Simulation summary

A Zn vacancy defect (Vac_Zn) in rhombohedral ZnGa4As4S (space group R3m) was studied in r2SCAN with HSE06 band edges, where its acceptor level (0/1−) above E_v equals 0.04 eV, its acceptor level (0/1−) below E_c equals 1.39 eV, its double acceptor level (1−/2−) above E_v equals 0.15 eV and its double acceptor level (1−/2−) below E_c equals 1.27 eV.
A substitutional N impurity at the Se site (N_Se) in tetragonal copper indium aluminum selenide (Cu2InAlSe4) (space group I-42m) was studied in DD-RSH-CAM, where its acceptor level (0/1−) above E_v equals 1.02 eV and its acceptor level (0/1−) below E_c equals 0.68 eV.
Within r2SCAN with HSE06 band edges, O on Sb's site in Ca3SbBO3 (space group P63/mmc) is found to have a donor level (1+/0) above E_v of 1.39 eV, a donor level (1+/0) below E_c of 1.51 eV, an acceptor level (0/1−) above E_v of 2.22 eV and an acceptor level (0/1−) below E_c of 0.68 eV.
The Ta self-interstitial (Ta_i) in ferroelectric LiTaO3 (space group R3c) was studied in r2SCAN with HSE06 band edges (remark: further charges may be stable), where its transition level (5+/4+) above E_v equals 4.28 eV, its transition level (5+/4+) below E_c equals 1.10 eV, its transition level (4+/3+) above E_v equals 4.33 eV, its transition level (4+/3+) below E_c equals 1.05 eV, its transition level (3+/1+) above E_v equals 4.55 eV and its transition level (3+/1+) below E_c equals 0.84 eV.
Within r2SCAN with HSE06 band edges, a substitutional Fe impurity at the Mg site (Fe_Mg) in orthorhombic MgTe2O5 (space group Pbcn) (remark: further charges may be stable) is found to have a donor level (1+/0) above E_v of 1.54 eV and a donor level (1+/0) below E_c of 1.83 eV.
A S vacancy defect (Vac_S) in tetragonal Ag2HgGeS4 (space group I-42m) was studied in r2SCAN with HSE06 band edges, where its transition level (2+/0) above E_v equals 0.59 eV and its transition level (2+/0) below E_c equals 0.64 eV.
A substitutional Co impurity at the Mo site (Co_Mo) in orthorhombic yttrium molybdenum oxide (Y2Mo3O12) (space group Pba2) (4c site (0.2, 0.51, 0.09)) was studied in r2SCAN with HSE06 band edges (remark: further charges may be stable), where its triple acceptor level (2−/3−) above E_v equals 4.57 eV and its triple acceptor level (2−/3−) below E_c equals 0.46 eV.
A substitutional Cl impurity at the O site (Cl_O) in trigonal GeSiO4 (space group P3_121) (6c site (0.13, 0.72, 0.79)) was studied in r2SCAN with HSE06 band edges, where its donor level (1+/0) above E_v equals 4.64 eV, its donor level (1+/0) below E_c equals 1.86 eV, its acceptor level (0/1−) above E_v equals 4.89 eV and its acceptor level (0/1−) below E_c equals 1.61 eV.
An interstitial H atom (H_i) in monoclinic lanthanum scandium aluminum oxide (La2ScAlO6) (space group P2_1/c) was studied in HSE, where its transition level (1+/1−) above E_v equals 3.94 eV and its transition level (1+/1−) below E_c equals 1.97 eV.
A substitutional W impurity at the Ta site (W_Ta) in wolframite InTaO4 was studied in HSE, where its donor level (1+/0) above E_v equals 3.89 eV, its donor level (1+/0) below E_c equals 1.41 eV, its acceptor level (0/1−) above E_v equals 4.52 eV, its acceptor level (0/1−) below E_c equals 0.78 eV, its double acceptor level (1−/2−) above E_v equals 5.26 eV and its double acceptor level (1−/2−) below E_c equals 0.04 eV.
Within DD-RSH-CAM, a Se-on-Al antisite defect (Se_Al) in monoclinic aluminum selenide (Al2Se3) (space group Cc) (crystallographic site 4a located at 0.03, 0.25, 0.5) is found to have a double acceptor level (1−/2−) above E_v of 2.33 eV, a double acceptor level (1−/2−) below E_c of 1.14 eV, a triple acceptor level (2−/3−) above E_v of 2.61 eV and a triple acceptor level (2−/3−) below E_c of 0.86 eV.
A substitutional Ni impurity at the Mg site (Ni_Mg) in orthorhombic magnesium vanadium nitride (Mg2VN3) (space group Cmc2_1) was studied in r2SCAN with HSE06 band edges (remark: further charges may be stable), where its double donor level (2+/1+) above E_v equals 0.13 eV, its double donor level (2+/1+) below E_c equals 2.92 eV, its donor level (1+/0) above E_v equals 1.12 eV, its donor level (1+/0) below E_c equals 1.94 eV, its acceptor level (0/1−) above E_v equals 2.49 eV and its acceptor level (0/1−) below E_c equals 0.56 eV.